Simulation summary

* Co2Y2Se5 (#15): r2SCAN+rVV10 computed electronic band gap 1.09 eV
* GeTcO4 (#12): DFT-HSE06 computed electronic band gap 2.57 eV